- orthorhombic Ca2MgSe3 [Immm, no. 71], (100) face, 4.0 Å thick layer: PET-OMat-S+D3(BJ) (machine-learned potential) surface energy 0.80 J/m²
- hexagonal radium oxide (RaO) [P6_3/mmc, no. 194], (11-20) face, 3.9 Å thick layer: DFT-PBEsol surface energy 0.28 J/m²
- Mg2ScZn [P4mm], (110) surface, 17.8 Å film: HSEsol (remark: doubtful: it includes the strain energy of another functional's geometry) surface energy 1.00 J/m²
- rhombohedral NiAgCu2 [R3m, no. 160], (11-20) face, 6.6 Å thick layer: EAM (force field) surface energy 1.40 J/m²